Relaxed structures from a DFT study of the gas-phase oxidative addition Co(CO)3 + CH3OH → CoH(CH3O)(CO)3

They can include metastable forms and fragments. Learned potentials proposed many of the starting structures.

A free molecule (4 C, 1 Co, 4 H and 4 O atoms, doublet), relaxed in ωB97X-D3(BJ):
13
pbc="F F F"
Co -0.629 -0.275 -0.485
C 1.714 0.943 0.557
H 1.658 0.46 1.554
H 1.228 1.938 0.648
H 2.784 1.122 0.341
O 1.157 0.149 -0.451
C -0.403 -1.358 -1.984
O -0.321 -2.007 -2.906
C -1.374 1.213 0.281
O -1.904 2.119 0.71
C -0.881 -1.569 0.901
O -0.964 -2.33 1.734
H -2.064 -0.404 -0.898

The reactants' complex (4 C, 1 Co, 4 H and 4 O atoms, doublet), relaxed in ωB97X-D3(BJ):
13
pbc="F F F"
Co -0.154 -0.76 -0.567
C -0.484 0.101 -2.127
O -0.63 0.563 -3.165
C 1.679 -0.841 -0.637
O 2.82 -0.892 -0.682
C -0.57 -2.518 -0.482
O -0.762 -3.647 -0.538
C -0.243 1.689 1.27
H -0.519 2.216 0.348
H -0.724 2.179 2.131
H 0.853 1.714 1.383
O -0.716 0.344 1.127
H -0.551 -0.148 1.939
